Calculated properties

Crystal; Case; Functional; Remark; Result
gaseous GaH; name: gallium monohydride; binary-encounter-Bethe (BEB) theory on G0W0 levels//ωB97X-D3(BJ); not checked against measurements; electron energy at the ionization cross section maximum 58 eV
luzonite Ga₀.₇₅Al₀.₂₅As; Sr_Ga, ordered phase of the alloy; r²SCAN; -; "unpaired-electron count n_unp at a net charge of 0 1; unpaired-electron count n_unp at a net charge of -1 0.0"
reaction Rh(CH2CHCHCH2)(Cp)* → Rh(CH2CHCHCH)(Cp)* + H* on Rh(111) precovered with 7.6 CO per nm²; slab cell with a surface area of 1.57 nm²; rev-vdW-DF2; "this method missed its lab check on clean surfaces' barriers; an adsorbate's ring lies on the surface, and has nearly left its metal; only an estimate, as no saddle converged"; activation energy from the adsorbed reactant 0.98 eV
(0001)-oriented α-Al₂O₃ with its surface hydroxylated to 15.3 bridging OH per nm²; Nb atom (bonded to 5 Cl, and to O of the surface) of intact adsorbed NbCl5, coverage = 0.73/nm2; r2SCAN+rVV10; a bond of the surface opens; "Nb-Cl bond length (min) 2.32 Å; largest bonded Nb–Cl distance 2.40 Å; Nb(adsorbate)-O(surface) bond distance 2.05 Å; vertical position with respect to the top non-H surface atom prior to adsorption 2.8 Å"
elementary step Ni(CH₂CHCH₂)₂* → Ni(CH₂CHCH₂)(CH₂CCH₂)* + H* on δ-phase Ni₂Si(100) in the b < a < c axis setting (Ni termination) with I pre-adsorbed at 4.8 per nm²; slab cell with a surface area of 1.05 nm²; rev-vdW-DF2; "the barrier may be too high, as the path starts above the reactants' lowest state; the layer rearranges into a higher form than its reference, and a lower one may exist"; "carbon-hydrogen distance in the activated complex (bond being broken) 1.67 Å; TS imaginary mode frequency with a frozen slab (absolute value) 823 1/cm; Bader charge on the adsorbate in the transition state (net) -0.32 e; ΔZPE‡ (forward) -0.18 eV"
first transition state in the aqueous cleavage of the Zr-O bond of Zr(OSiH3)2(OH)-OSiH3 (a cluster model of a silicate of Zr) by HF2⁻; "3 further explicit waters, etchant at 1 mol/L, a path on which the metal first binds the new group; at this point: Zr-F forms and Zr-O breaks"; B3LYP-D4/C-PCM; -; "Zr–O distance to the leaving group 2.001 Å; magnitude of the imaginary vibrational frequency 114 1/cm; Zr-F distance (forming bond) 2.670 Å; angle of the bond being formed to the leaving-group bond 73 degrees"
InGaZnO4 (R3m) with Sb on 4% of the Zn sites (4.9×10²⁰ cm⁻³); crystal with Ga and Zn in separate layers, periodic array of neutral dopants, at the undoped r2SCAN lattice, site symmetry m, no spin-orbit coupling; r²SCAN; the same calculation in HSE06 missed its lab check; "optical band gap widening of the undoped host with the same number of electrons in the rigid-band model 0.794 eV; optical effective mass of the undoped host in the rigid-band approximation at the same electron concentration 0.354 mₑ; unscreened ħω_p (undoped host, rigid bands, same electron concentration) 1.38 eV"
S_Si at the coincidence interface of tetragonal MoSi₂(110) with elemental Ti(0001); most strongly compressed Si site, area per solute 0.71 nm², surface cells matched 4:9, θ = 0.1°, ε(Ti) = 2.8% and 2.5%; r²SCAN; "not checked against measurements; an idealized interface, with no sites tried inside the Ti; a lower structure may exist; a lower, rearranged form isn't counted"; solute binding energy relative to a substitutional site in bulk MoSi₂, negative if bound -1.64 eV